DFT results

Within DFT-r2SCAN, Ga$_{5}$IrY$_{3}$ (P$\bar{6}$2m) is found to have a plasma frequency of 3.11 eV, a rms Fermi velocity of 4.90 ×10⁵ m/s, a resistivity times mean free path of 26.1 ×10⁻¹⁶ Ω m², a lowest plasma frequency of 2.94 eV, a highest plasma frequency of 3.19 eV and a resistivity times mean free path along best axis of 25.0 ×10⁻¹⁶ Ω m².
Zn$_{2}$Cu$_{5}$Mg (P4/mmm) was studied in DFT-r2SCAN, where its plasma frequency equals 8.52 eV, its rms Fermi velocity equals 11.3 ×10⁵ m/s, its resistivity times mean free path equals 7.80 ×10⁻¹⁶ Ω m², its lowest plasma frequency equals 8.41 eV, its highest plasma frequency equals 8.58 eV and its resistivity times mean free path along best axis equals 7.65 ×10⁻¹⁶ Ω m².
Within DFT-r2SCAN, Nb$_{5}$N$_{6}$ (P6$_{3}$/mcm) is found to have a plasma frequency of 2.74 eV, a rms Fermi velocity of 2.72 ×10⁵ m/s, a resistivity times mean free path of 18.7 ×10⁻¹⁶ Ω m², a lowest plasma frequency of 2.64 eV, a highest plasma frequency of 2.95 eV and a resistivity times mean free path along best axis of 15.6 ×10⁻¹⁶ Ω m².
K3MnPu2Se6 (C2/m) was studied in r2SCAN+rVV10, where its plasma frequency equals 0.41 eV, its rms Fermi velocity equals 0.91 ×10⁵ m/s, its resistivity times mean free path equals 301 ×10⁻¹⁶ Ω m², its lowest plasma frequency equals 0.10 eV, its highest plasma frequency equals 0.63 eV and its resistivity times mean free path along best axis equals 135 ×10⁻¹⁶ Ω m².
Al$_{3}$Gd$_{2}$Ge$_{4}$ (Cmce) was studied in DFT-r2SCAN, where its plasma frequency equals 3.49 eV, its rms Fermi velocity equals 5.78 ×10⁵ m/s, its resistivity times mean free path equals 26.3 ×10⁻¹⁶ Ω m², its lowest plasma frequency equals 2.02 eV, its highest plasma frequency equals 4.88 eV and its resistivity times mean free path along best axis equals 16.5 ×10⁻¹⁶ Ω m².
Within DFT-r2SCAN, Rh$_{4}$La$_{2}$GeP$_{3}$ (P$\bar{4}$m2) is found to have a plasma frequency of 3.63 eV, a rms Fermi velocity of 3.96 ×10⁵ m/s, a resistivity times mean free path of 15.6 ×10⁻¹⁶ Ω m², a lowest plasma frequency of 1.94 eV, a highest plasma frequency of 4.23 eV and a resistivity times mean free path along best axis of 11.6 ×10⁻¹⁶ Ω m².
BiCa$_{2}$F$_{2}$ (I4/mmm) was studied in DFT-r2SCAN, where its plasma frequency equals 4.88 eV, its rms Fermi velocity equals 12.4 ×10⁵ m/s, its resistivity times mean free path equals 25.6 ×10⁻¹⁶ Ω m², its lowest plasma frequency equals 0.11 eV, its highest plasma frequency equals 5.98 eV and its resistivity times mean free path along best axis equals 17.1 ×10⁻¹⁶ Ω m².
Sc8Co2In (C2/m) was studied in DFT-r2SCAN, where its plasma frequency equals 1.56 eV, its rms Fermi velocity equals 1.67 ×10⁵ m/s, its resistivity times mean free path equals 37.0 ×10⁻¹⁶ Ω m², its lowest plasma frequency equals 1.02 eV, its highest plasma frequency equals 2.02 eV and its resistivity times mean free path along best axis equals 23.1 ×10⁻¹⁶ Ω m².
Within DFT-r2SCAN, In$_{2}$Ag$_{2}$Ca (C2/m) is found to have a plasma frequency of 5.39 eV, a rms Fermi velocity of 7.96 ×10⁵ m/s, a resistivity times mean free path of 14.3 ×10⁻¹⁶ Ω m², a lowest plasma frequency of 4.88 eV, a highest plasma frequency of 6.14 eV and a resistivity times mean free path along best axis of 11.8 ×10⁻¹⁶ Ω m².
ScVZn4 (F-43m) was studied in DFT-r2SCAN, where its plasma frequency equals 4.24 eV, its rms Fermi velocity equals 5.75 ×10⁵ m/s, its resistivity times mean free path equals 16.6 ×10⁻¹⁶ Ω m² and its spin polarisation of current equals -61 %.
FeLa$_{6}$Ge$_{2}$ (P$\bar{6}$2m) was studied in DFT-r2SCAN, where its plasma frequency equals 1.64 eV, its rms Fermi velocity equals 2.01 ×10⁵ m/s, its resistivity times mean free path equals 39.7 ×10⁻¹⁶ Ω m², its lowest plasma frequency equals 1.28 eV, its highest plasma frequency equals 2.19 eV and its resistivity times mean free path along best axis equals 24.6 ×10⁻¹⁶ Ω m².
Ag2SnSe2 (C2/c) was studied in r2SCAN+rVV10, where its plasma frequency equals 0.55 eV, its rms Fermi velocity equals 3.54 ×10⁵ m/s, its resistivity times mean free path equals 602 ×10⁻¹⁶ Ω m², its lowest plasma frequency equals 0.41 eV, its highest plasma frequency equals 0.69 eV and its resistivity times mean free path along best axis equals 415 ×10⁻¹⁶ Ω m².
Rh6IrPd (P4/mmm) was studied in DFT-r2SCAN, where its plasma frequency equals 6.81 eV, its rms Fermi velocity equals 4.65 ×10⁵ m/s, its resistivity times mean free path equals 5.37 ×10⁻¹⁶ Ω m², its lowest plasma frequency equals 6.09 eV, its highest plasma frequency equals 7.15 eV and its resistivity times mean free path along best axis equals 4.91 ×10⁻¹⁶ Ω m².
Within DFT-r2SCAN, VRu2Rh8 (C2/m) is found to have a plasma frequency of 4.41 eV, a rms Fermi velocity of 3.17 ×10⁵ m/s, a resistivity times mean free path of 9.02 ×10⁻¹⁶ Ω m², a lowest plasma frequency of 4.13 eV, a highest plasma frequency of 4.74 eV and a resistivity times mean free path along best axis of 7.71 ×10⁻¹⁶ Ω m².
UTlRb$_{2}$Te$_{4}$ (P2/m) was studied in r2SCAN+rVV10, where its plasma frequency equals 1.28 eV, its rms Fermi velocity equals 2.25 ×10⁵ m/s, its resistivity times mean free path equals 76.9 ×10⁻¹⁶ Ω m², its lowest plasma frequency equals 0.11 eV, its highest plasma frequency equals 1.78 eV and its resistivity times mean free path along best axis equals 40.2 ×10⁻¹⁶ Ω m².
Au$_{2}$IrRhLa$_{4}$ (P2/m) was studied in DFT-r2SCAN, where its plasma frequency equals 3.36 eV, its rms Fermi velocity equals 5.19 ×10⁵ m/s, its resistivity times mean free path equals 24.5 ×10⁻¹⁶ Ω m², its lowest plasma frequency equals 3.15 eV, its highest plasma frequency equals 3.75 eV and its resistivity times mean free path along best axis equals 19.5 ×10⁻¹⁶ Ω m².
Within DFT-r2SCAN, NiTiVS4 (Imma) is found to have a plasma frequency of 1.16 eV, a rms Fermi velocity of 1.74 ×10⁵ m/s, a resistivity times mean free path of 69.9 ×10⁻¹⁶ Ω m², a lowest plasma frequency of 0.64 eV, a highest plasma frequency of 1.52 eV and a resistivity times mean free path along best axis of 42.4 ×10⁻¹⁶ Ω m².
Ir$_{4}$MgLa$_{2}$Si$_{3}$ (P$\bar{4}$m2) was studied in DFT-r2SCAN, where its plasma frequency equals 3.71 eV, its rms Fermi velocity equals 3.62 ×10⁵ m/s, its resistivity times mean free path equals 14.8 ×10⁻¹⁶ Ω m², its lowest plasma frequency equals 3.28 eV, its highest plasma frequency equals 3.91 eV and its resistivity times mean free path along best axis equals 13.7 ×10⁻¹⁶ Ω m².
Within DFT-r2SCAN, Sn$_{2}$Ga$_{3}$IrSc$_{3}$ (P$\bar{6}$2m) is found to have a plasma frequency of 2.93 eV, a rms Fermi velocity of 4.92 ×10⁵ m/s, a resistivity times mean free path of 29.0 ×10⁻¹⁶ Ω m², a lowest plasma frequency of 2.86 eV, a highest plasma frequency of 3.07 eV and a resistivity times mean free path along best axis of 23.0 ×10⁻¹⁶ Ω m².
6H-perovskite Ir$_{2}$SmBa$_{3}$O$_{9}$ was studied in DFT-r2SCAN, where its plasma frequency equals 0.63 eV, its rms Fermi velocity equals 0.97 ×10⁵ m/s, its resistivity times mean free path equals 132 ×10⁻¹⁶ Ω m², its lowest plasma frequency equals 0.61 eV, its highest plasma frequency equals 0.67 eV and its resistivity times mean free path along best axis equals 123 ×10⁻¹⁶ Ω m².
Within DFT-r2SCAN, InCd$_{2}$Pd$_{3}$ (Cmmm) is found to have a plasma frequency of 7.22 eV, a rms Fermi velocity of 10.0 ×10⁵ m/s, a resistivity times mean free path of 9.73 ×10⁻¹⁶ Ω m², a lowest plasma frequency of 7.11 eV, a highest plasma frequency of 7.30 eV and a resistivity times mean free path along best axis of 9.27 ×10⁻¹⁶ Ω m².
Gd2Ti2O5Te2 (I4/mmm) was studied in r2SCAN+rVV10, where its plasma frequency equals 1.36 eV, its rms Fermi velocity equals 2.81 ×10⁵ m/s, its resistivity times mean free path equals 80.3 ×10⁻¹⁶ Ω m², its lowest plasma frequency equals 0.04 eV, its highest plasma frequency equals 1.66 eV and its resistivity times mean free path along best axis equals 53.6 ×10⁻¹⁶ Ω m².
Within DFT-r2SCAN, AlPt$_{2}$HfLa (I$\bar{4}$m2) is found to have a plasma frequency of 3.39 eV, a rms Fermi velocity of 3.63 ×10⁵ m/s, a resistivity times mean free path of 16.8 ×10⁻¹⁶ Ω m², a lowest plasma frequency of 1.88 eV, a highest plasma frequency of 3.93 eV and a resistivity times mean free path along best axis of 12.6 ×10⁻¹⁶ Ω m².
Zn$_{3}$Au$_{4}$Pd (I4/mmm) was studied in DFT-r2SCAN, where its plasma frequency equals 6.95 eV, its rms Fermi velocity equals 10.8 ×10⁵ m/s, its resistivity times mean free path equals 11.6 ×10⁻¹⁶ Ω m², its lowest plasma frequency equals 5.79 eV, its highest plasma frequency equals 7.46 eV and its resistivity times mean free path along best axis equals 10.1 ×10⁻¹⁶ Ω m².
A15 Nb3Pb (Pm-3n) was studied in DFT-r2SCAN, where its plasma frequency equals 3.28 eV, its rms Fermi velocity equals 2.27 ×10⁵ m/s, its resistivity times mean free path equals 11.7 ×10⁻¹⁶ Ω m² and its spin polarisation of current equals -13 %.
AuMg$_{4}$Y (P$\bar{6}$2m) was studied in DFT-r2SCAN, where its plasma frequency equals 3.51 eV, its rms Fermi velocity equals 4.18 ×10⁵ m/s, its resistivity times mean free path equals 18.8 ×10⁻¹⁶ Ω m², its lowest plasma frequency equals 2.92 eV, its highest plasma frequency equals 4.46 eV and its resistivity times mean free path along best axis equals 11.9 ×10⁻¹⁶ Ω m².
Within DFT-r2SCAN, PtAg3 (P-6m2) is found to have a plasma frequency of 7.43 eV, a rms Fermi velocity of 10.2 ×10⁵ m/s, a resistivity times mean free path of 9.37 ×10⁻¹⁶ Ω m², a lowest plasma frequency of 5.90 eV, a highest plasma frequency of 8.09 eV and a resistivity times mean free path along best axis of 7.66 ×10⁻¹⁶ Ω m².
Within DFT-r2SCAN, Nb3Al2N (P4132) is found to have a plasma frequency of 1.84 eV, a rms Fermi velocity of 2.39 ×10⁵ m/s and a resistivity times mean free path of 38.0 ×10⁻¹⁶ Ω m².
Within DFT-r2SCAN, MgMn3Ru3As4 (P-6m2) is found to have a plasma frequency of 2.78 eV, a rms Fermi velocity of 3.75 ×10⁵ m/s, a resistivity times mean free path of 25.6 ×10⁻¹⁶ Ω m², a lowest plasma frequency of 1.98 eV, a highest plasma frequency of 3.91 eV and a resistivity times mean free path along best axis of 13.7 ×10⁻¹⁶ Ω m².
Within DFT-r2SCAN, V5Ru6As (Immm) is found to have a plasma frequency of 1.83 eV, a rms Fermi velocity of 1.65 ×10⁵ m/s, a resistivity times mean free path of 26.1 ×10⁻¹⁶ Ω m², a lowest plasma frequency of 1.46 eV, a highest plasma frequency of 2.07 eV and a resistivity times mean free path along best axis of 21.9 ×10⁻¹⁶ Ω m².
Sc$_{4}$CTe$_{2}$Se (P2/m) was studied in DFT-r2SCAN, where its plasma frequency equals 2.42 eV, its rms Fermi velocity equals 3.45 ×10⁵ m/s, its resistivity times mean free path equals 30.6 ×10⁻¹⁶ Ω m², its lowest plasma frequency equals 1.72 eV, its highest plasma frequency equals 2.81 eV and its resistivity times mean free path along best axis equals 24.2 ×10⁻¹⁶ Ω m².
Within DFT-r2SCAN, Ca4LaAg5 (P4/mmm) is found to have a plasma frequency of 4.51 eV, a rms Fermi velocity of 5.02 ×10⁵ m/s, a resistivity times mean free path of 13.6 ×10⁻¹⁶ Ω m², a lowest plasma frequency of 3.85 eV, a highest plasma frequency of 4.81 eV and a resistivity times mean free path along best axis of 11.8 ×10⁻¹⁶ Ω m².